DFT results

Q: What does r2SCAN give for Cu4Au4Zn3 in #71?
A: The DOS(EF) is 0.27 per eV per atom.

Q: What does r2SCAN+rVV10 give for Y3InTe in #11?
A: The DOS(EF) is 0.55 per eV per atom.

Q: What does r2SCAN give for Mg2RhZn in #6?
A: The DOS(EF) is 0.30 per eV per atom.

Task: estimate the r2SCAN result for Sr2PtCu in #38.
Answer: DOS(EF) 0.41 per eV per atom

Q: What does r2SCAN give for Zr2CrPt in P4/mmm?
A: The DOS(EF) is 0.72 per eV per atom.

Task: estimate the r2SCAN result for Ba8RhAu2In in #10.
Answer: DOS(EF) 0.84 per eV per atom

Q: What does r2SCAN give for ordered Nb2Ga0.5Al0.5 in #124?
A: The DOS(EF) is 0.59 per eV per atom.

Q: What does r2SCAN+rVV10 give for TlBeMnTe3 in Cmcm?
A: The DOS(EF) is 0.35 per eV per atom.

Task: estimate the r2SCAN result for Y2MgRh3 in P-3m1.
Answer: DOS(EF) 0.30 per eV per atom

Task: estimate the r2SCAN result for BaZnPb in #194.
Answer: DOS(EF) 0.13 per eV per atom

Q: What does r2SCAN give for Mg4PdZn3 in P4/mmm?
A: The DOS(EF) is 0.28 per eV per atom.

Q: What does r2SCAN give for Sr2CoPdN in #123?
A: The DOS(EF) is 0.16 per eV per atom.